When Ta diffusion along the Σ5 (001) twist grain boundary in fcc Rh is calculated with RPBE (remark: the same calculation in r2SCAN missed its lab check), the segregation energy relative to the most stable site in bulk Rh (negative = favourable) is -0.17 eV.

When the Cr_{Ge} defect in diamond-cubic Ge (charge state 0, 2 unpaired spins, defect concentration 1e20 cm⁻³) is calculated with r2SCAN + T-matrix and Boltzmann transport (remark: this method missed its lab check; leaves out scattering by the defect's spin or reorientation), the phonon heat conductivity at a temperature of 200 K is 53.3 W/(m K), the phonon heat conductivity at a temperature of 400 K is 29.9 W/(m K) and the phonon heat conductivity at a temperature of 600 K is 20.9 W/(m K).

We ran r2SCAN+rVV10 on a surface Au atom (bonded to H and 9 Au; 0.1 Å above the adsorbate-free surface's top heavy atom; one of 4 alike) beside the adsorbed product of the step H2 → H* + H* (H2 dissociates at a bond to H) on adsorbate-free Au(111) (areal coverage of 0.86 per square nanometer) (remark: the real surface's full reconstruction is left out; the product may have lower forms) and found that its Au–H bond length is 1.89 Å, its shortest Au-Au bond distance is 2.84 Å and its longest Au–Au bond is 3.06 Å.

We ran PW6B95-D3(BJ)//ωB97X-D3(BJ) on the gas-phase formation of AlH3 and CH4 from AlH2(CH3) and H2 by protonolysis and found that its 298 K reaction enthalpy is -14.3 kJ/mol.

We ran r2SCAN-D4//ωB97X-D3(BJ) on the gas-phase reaction Hf(CH3)2Cp2 + Si(CH3)(OSiH3)3 → Hf(CH3)3Cp + Si(OSiH3)3(cyclo[CHCHCHCHCH]) (second reactant: a molecular model of a methyl; surface modeled: a low-k organosilicate) (remark: not checked against measurements) and found that its 298 K reaction enthalpy is 174.4 kJ/mol.

We ran rev-vdW-DF2 on N2H4(ads) → 2 NH2(ads) on Ir(111) with 7.8 preadsorbed F atoms per nm² (1.03 nm² cell) (remark: not checked against measurements) and found that its energy of reaction with all species adsorbed separately is -0.12 eV.

We ran HSE06 on substitutional In on an Hf site near the amorphous HfO2/amorphous InGaZn4O7 interface (interface 1, depth 2.6 Å into a-HfO2, 7 oxygen neighbors) (remark: one site in one model; this method missed its lab check) and found that its isotropic part of the 17O hyperfine tensor at the atom with the largest spin, charge state 0 is -49.3 MHz.

When a substitutional vanadium impurity at the La site in hexagonal La2O3 (space group P-3m1, #164) (N↑ − N↓ equivalent to 1 μB at q = +3 and 0 μB at q = +2) is calculated with HISS (remark: the host also self-traps holes; such barriers missed their lab check, and real ones can be far lower), the classical barrier to hole trapping by the defect in charge state +2, from configuration-coordinate curves is 0.00 eV and the non-radiative hole-capture barrier by Marcus theory, starting from charge state +2 is 0.00 eV.

When the band of the bend of OH bonded to Si (2 modes per cell) at the reacting site before the step Y-O-H* + HfCl4 → Y-O-HfCl3* + HCl (earlier: YCp3 binds at O-H and loses Cp as CpH, then H2O replaces the grafted group's Cp with OH, releasing CpH (twice)) on α-cristobalite SiO2(101) surface with 4.9 single silanol groups per nm² (cell area 1.6 nm²) is calculated with rev-vdW-DF2 (remark: not checked against measurements; one OH had gained or lost an atom beforehand, which the equation doesn't show), the surface-normal component of the infrared intensity per cell is 43 km/mol.

When AlCl3 adsorbed on Al-terminated RuAl(100) precovered with 1.9 dmbd per nm² (1.61 nm² cell, dmbd: 2,3-dimethylbutadiene) is calculated with optB88-vdW//rev-vdW-DF2 (remark: the same calculation in rev-vdW-DF2 missed its lab check on clean surfaces; the clean surface's cell may differ in width), the adsorption energy difference from the bare surface (positive if weaker) is 0.00 eV.

We ran r2SCAN on HSE06 geometries on the vanadium interstitial in zinc blende GeSi (an ordered alloy, charge +2, spin 3/2, about Td symmetry, nucleus: V with 4 Si at 2.51 Å and 6 Ge at 2.81 to 2.82 Å, part of the defect and with the most spin) (remark: transition-metal guests' couplings missed their lab check; the orbital term is left out, and may be large) and found that its A_iso(⁵¹V) is -13.0 MHz and its b(⁵¹V) (A∥ = a + 2b) is 0.00 MHz.

We ran r²SCAN on the Mn_{i} defect in hexagonal tantalum aluminum carbide (Ta2AlC) (space group P63/mmc, #194) and found that its atomic magnetic moment of manganese is 2.55 μ_B, its relaxation volume is 10.7 Å³, its nearest Mn–Al separation is 2.28 Å and its nearest Mn–Ta separation is 2.62 Å.

When a slab model of the monoclinic ZrO2 (-111) surface (P21/c, free-standing, 6 cation layers) (p(2×1), clean surfaces, 2 substitutional La at Zr sites with 1 O vacancy per 89 Å² cell, dopants in the surface cation layer) is calculated with PBEsol on r2SCAN+rVV10 geometries (remark: the same calculation in r2SCAN+rVV10 missed its lab check), the segregation energy E_seg relative to the centre of the film (negative if favourable) is -1.601 eV per La.

We ran LAK with a full core hole on r2SCAN geometries on an O atom (neighbours Ga at 1.87 Å (which has 4 O), Ga at 1.92 Å (5 O), In at 2.10 Å (6 O); 2.48 Å from the defect) at an O vacancy (charge +2; the missing O was bonded to 1 In and 2 Ga; nearest metals Ga at 2.1 Å, In at 2.2 Å, Ga at 2.6 Å, Ga at 2.8 Å and In at 3.6 Å) in non-crystalline In-Ga oxide of metal composition In:Ga = 2:1 (1 eV broadening, energies calibrated against the measured ZnO peak) (remark: not checked against measurements; a learned potential made the glass; includes a lasting rearrangement of the glass) and found that its O K-edge absorption intensity at the top of peak 1 of 3 (as a cross section) is 1.34 Mb, its absolute height of the 2nd of 3 peaks in the oxygen K-edge absorption spectrum is 0.63 Mb and its O K-edge absorption cross section at the 3rd of 3 peaks is 0.57 Mb.

We ran PBEsol ΔSCF on r2SCAN geometries on the Ge_{In}–Zn_{In} center in bixbyite In2O3 (charge 0, on the In site with 6 O at 2.18 Å and the In site with 6 O at 2.13 to 2.23 Å, atom: O with 1 Ge at 1.88 Å and 2 In at 2.15 to 2.21 Å, 1.9 Å from the defect) (remark: such values missed their lab check) and found that its O 1s XPS chemical shift relative to the defect-free host is -0.14 eV.

When V_Ga near the HfO2/GaN(0001) interface (depth 3.5 Å in GaN, interface 1 = Ga-polar (0001) GaN meeting HfO2, 4 N nearest neighbours) is calculated with TASK (remark: one site in one model; includes a wider rearrangement of the stack; a broken-symmetry spin state; the same calculation in HSE06 missed its lab check), the U_eff (q = 0) is -0.78 eV.

When substitutional Nb on the Zr site in amorphous Ru50Zr50 (mean across local environments, one per site) is calculated with PBEsol on r2SCAN geometries (remark: not checked against measurements; a learned potential made the glass; only 1 site gave a value; sites were chosen for an easy hop of the host's atom), the solute–vacancy binding energy for an adjacent Zr vacancy (positive = attraction) is -0.11 eV and the energy barrier for hopping into an adjacent Zr vacancy is 0.51 eV.

When an O atom (bonded to 1 Ga and 2 Zn; 2.95 Å from the defect) at an O vacancy (charge 0; the missing O was bonded to 1 Ga and 3 Zn; nearest metals Ga at 1.6 Å, Zn at 1.7 Å, Zn at 2.6 Å, Zn at 2.8 Å and Ga at 3.2 Å) in amorphous Ga-Zn oxide (Ga:Zn = 1:5) is calculated with r²SCAN (remark: not checked against measurements; a learned potential made the glass; with the core hole its sign may differ), the O 1s binding energy shift in the initial-state approximation, relative to the O mean in the pristine film is -0.27 eV and the change in the atom's initial-state O 1s binding energy on introducing the defect is 0.00 eV.

When H at an interstitial site in amorphous In-W oxide (In:W = 14:1 at. ratio) (mean for oxygen sites bound to 2 In) is calculated with r²SCAN (remark: a learned potential made the glass; not checked against measurements), the energy referenced to the average over O sites, charge +1 is 0.19 eV.

We ran harmonic transition-state theory on RPBE//rev-vdW-DF2 on decomposition of SiCl4* to SiCl3* + Cl* on Ni/Si-terminated NiSi(111) preloaded with 1.9 (Cp)/nm² (surface cell area 1.54 nm²) (remark: the saddle is mainly another motion than the bond's breaking; may be too fast, as any rise to the separated fragments isn't counted; the reactant is unbound in this method, so this means little) and found that its log10 k_fwd (s⁻¹) at 200 °C is 3.5, its log10 k_fwd (s⁻¹) at 300 °C is 5.1 and its log10 k_fwd (s⁻¹) at 400 °C is 6.2.

When the reaction Si-C + CH3OH → Si-OCH3 + H-C of one molecule with one Si-C bond in a-SiOCN containing 11 at.% H (Si40O40N18C10H14 cell) (at one 1.91 Å bond picked for a low transition state, with the attacked Si bonded to 1 O and 3 C, and the leaving C to 4 Si at angles of 106°, 107° and 122° to the bond, with the molecule beside it, before it reacts) is calculated with r2SCAN+rVV10 (remark: the glass is a bond-switching model), the net Bader charge of the silicon atom under attack is 2.88 e, the Bader charge on the leaving C atom is -2.78 e, the net atomic charge of the molecule's O from Bader analysis is -1.18 e and the net atomic charge of the transferred H from Bader analysis is 0.61 e.

When C_i near the interface of nitrided SiO2 with polar-face 4H-SiC (2.2 Å into the amorphous SiO2 from interface 2, the C face, (000-1), of 4H-SiC against nitrided SiO2, bonded to 1 O + 1 Si at charge +2, bonded to 1 O + 2 Si at charge -2) is calculated with TASK (remark: one site in one model; includes a wider rearrangement of the stack; not converged with the cell's size; the same calculation in HSE06 missed its lab check), the thermodynamic transition level ε(+2/0) relative to the 4H-SiC valence band maximum is 0.76 eV.

We ran HSE06-D3(BJ) on r2SCAN+rVV10 geometries on one F atom on a free-standing h-BN sheet, one layer thick, with a 21.8° tilt boundary of pentagonal and heptagonal rings containing B–B bonds (relaxed defect has out-of-plane asymmetry, one face labeled upper, at the transition state for passing through it) (remark: bonds of the sheet break open) and found that its total spin magnetic moment is 1 μ_B.

We ran r²SCAN on a Ga atom (bonded to 5 O; 2.81 Å from the defect) at interstitial H (charge -1; as H on metal; nearest metals Ga at 1.7 Å, Ga at 1.9 Å, Ga at 2.8 Å, Ga at 3.2 Å and Ga at 3.3 Å) in a-Ga2O3 (remark: not checked against measurements; a learned potential made the glass; usually not the lowest form at this charge; without the cell's charged background, about 0.2 eV higher per unit of positive charge; with the core hole its sign may differ) and found that its Ga 1s binding energy shift in the initial-state approximation, relative to the Ga mean in the pristine film is 0.05 eV and its change in the atom's initial-state Ga 1s binding energy on introducing the defect is -0.23 eV.